DFT (r2SCAN) predicts that the (B_Si–O_N) defect complex in sinoite (disilicon dinitride oxide) has a pair binding energy for B_Si[-1] + O_N[+1] → (B_Si-O_N)[0] (positive means attraction) of 2.02 eV and a pair binding energy for B_Si[-1] + O_N[-1] → (B_Si-O_N)[-2] (positive means attraction) of -0.37 eV.

r²SCAN+rVV10 with HSE06 band edges predicts that interstitial Y in YAuS2 (R-3m) (in the growth that favours it most) (remark: further charges may be stable) has a defect formation energy E^f for a mid-gap Fermi level of 3.23 eV.

r²SCAN with HSE06 band edges gives V_Ge in monoclinic MgGeN2 (magnesium germanium nitride) (Cm) (Wyckoff position 2a (0.75, 0, 0.27)) (remark: further charges may be stable) a PL band width W(300 K) for hole capture by the -1 state of 0.61 eV.

hybrid DFT (HSE06) predicts that the random-alloy phase of Ni2.667Zn0.333V2O8 (Cmce) has a calculated electronic band gap of 3.9 eV.

DFT (r2SCAN) gives the random-alloy phase of BeTe0.246Se0.754 (F-43m) a mixing energy per atom (ΔE_mix) of 27.6 meV/atom, a mixing enthalpy interaction parameter of 0.298 eV per shared site, a crystallographic density Dx of 4.49 g/cm³ and a relative volume of mixing ΔV_mix/V_Vegard of 0.2 %.

DFT (r2SCAN) gives a (100)-oriented tetragonal Ag1 Bi1 F4 surface (P4/mmm) (top layer a half-occupied layer of BiF2, then AgF2) a surface formation energy of 0.4 J/m^2.

DFT (r2SCAN) gives neutral Vac_V in cubic C7 V8 (P4332) (24e site (0.11, 0.13, 0.88), under V-rich conditions) a defect formation energy of 4.5 eV.

DFT (r2SCAN) predicts that a (110)-oriented cubic Al1 Ga3 N4 surface (P-43m) (top layer Ga2N2, then GaAlN2, from the bulk band edges) has an ionisation energy of 6.3 eV.

r²SCAN+rVV10 gives the (100) surface of RbGd2CuSe4 (Cmcm) (ending in RbGd2CuSe4 over RbGd2CuSe4, from the bulk band edges) an ionisation energy of 4.5 eV.

r²SCAN with HSE06 band edges predicts that Si_As in monoclinic As1 In1 Li4 O6 (C2) (remark: further charges may be stable) has a number of unpaired spins in charge state 0 of 1 and a number of unpaired spins in charge state -1 of 0.00.

DFT (r2SCAN) gives a dilute solid solution of gallium in cubic Ta1 W7 (Im-3m) (remark: it replaces W) a solution energy E_sol at solute saturation of 1.13 eV and a ΔV of -1.1 Å³ per solute atom.

DFT (r2SCAN) gives neutral V_Te in hexagonal palladium monotelluride (Te-rich chemical potentials) a defect formation energy of 1.2 eV.

PBE0 predicts that the (P_Si–H_i) defect complex in β-trisilicon tetranitride has a pair binding energy for P_Si[+1] + H_i[+1] → (P_Si-H_i)[+2] (positive means attraction) of -0.63 eV, a pair binding energy for P_Si[+1] + H_i[-1] → (P_Si-H_i)[0] (positive means attraction) of 1.44 eV and a pair binding energy for P_Si[-1] + H_i[-1] → (P_Si-H_i)[-2] (positive means attraction) of 0.84 eV.

r²SCAN with HSE06 band edges gives Sn_Bi in trigonal Bi1 O6 Sb1 Sn1 (P-31c) (remark: further charges may be stable) a zero-phonon line energy E_ZPL for capture of a hole by the defect with charge -1 of 1.94 eV, a reorganization energy for hole capture by the q = -1 defect of 0.76 eV, a ⟨ħω⟩ (h⁺ capture, initial q = -1) of 61 meV, a lower bound on the electron–phonon coupling strength (Huang–Rhys S) for hole capture at defect charge -1 of 12.4, a ΔEb (classical, nonradiative hole capture, q = -1) of 0.46 eV and a PL band maximum ħω_max for radiative capture of a VBM hole in charge state -1 of 1.18 eV.

DFT (r2SCAN) gives a neutral Si vacancy in Cu2BeSiS4 (I-42m) (Si-rich) an unrelaxed E_form of 4.52 eV.

hybrid DFT (HSE06) gives a (001)-oriented orthorhombic Ba1 Mg2 O3 surface (Immm) (top layer BaO, then Mg, from the bulk band edges) an E_vac − E_CBM of -0.7 eV.